Formula  Space group  Case  Theory  Remark  Surface energy σ [J m-2]
chalcopyrite CdGeAs2  I-42d  (116) surface plane  r²SCAN+rVV10  -  0.8
LaCoC  P42/mmc  (001) surface plane, no spin  PBEsol  -  1.4
Nb4P3  I-43d  (100) surface plane  r2SCAN  -  1.6
SrCeBiAuO6  Pm  (100) surface plane  PBEsol  may be polar  0.8
Sc6Ni8Pt8Si7  Fm-3m  (111) surface plane  r2SCAN  -  1.8
Pb3Os2O8  P2/m  (10-2) surface plane  r2SCAN  may be polar  0.4
Ir4GaAl2  I4/mmm  (001) surface plane  r2SCAN  -  2.1
Li3GeS2  R-3m  (01-15) surface plane  r2SCAN  perhaps lowered by a distortion  0.5
keutschite (AgCu2AsS4)  -  (114) surface plane  r²SCAN+rVV10  may be polar  0.6
LaTiN2  P4/nmm  (103) surface plane  r2SCAN  -  1.2
Nb2V4O9  P1  (10-1) surface plane  r2SCAN  -  1.4
D019 Fe3Ga  -  (10-10) surface plane  r2SCAN  -  1.8
Cs2CuSbCl6  Fm-3m  (100) surface plane  r2SCAN  -  0.2
Be23Si5N22  Pm  (100) surface plane  r2SCAN  may be polar  1.9
Ca3Zn3Sc2S9  C2/c  (111) surface plane  r2SCAN  perhaps lowered by a distortion  0.6
Mn2GaGe  I4/mmm  (100) surface  r2SCAN  -  0.9
Mn2Ni2GaAs  P21/m  (10-1) surface plane  r2SCAN  -  1.2
GaTiSbO6  P42nm  (110) surface plane  r2SCAN  -  1.0
CaBeO2  I-42d  (110) surface plane  r2SCAN  -  0.6
V2CS2  P-3m1  (0001) surface  r2SCAN  -  0.0
Fe8Si  R-3  (0001) surface  r2SCAN  -  2.7
CuRh2Se4  Fd-3m  (110) surface  r2SCAN  -  0.8
Ag3F8  P21/c  (10-1) surface plane  r2SCAN  -  0.2
SnGe  P21/m  (001) surface plane  r2SCAN  -  0.8
tetragonal YPO4  -  (100) surface plane  r²SCAN+rVV10  -  0.9
CoNi  Pnma  (010) surface plane  PBEsol  -  2.5
Mn2SiN3  Cmc21  (100) surface plane  r2SCAN  -  1.3
T2-MgAl2C2  -  (01-11) surface plane  r2SCAN  -  1.6
LuFe2CrO6  R3  (10-17) surface plane  r2SCAN  -  1.5
NbFe2  Fd-3m  (210) surface plane  r²SCAN+rVV10  -  3.1
CsEu2F7  C2/m  (40-1) surface  r²SCAN+rVV10  -  0.5
Si3B22C4  P1  (010) surface plane  r2SCAN  may be polar  2.7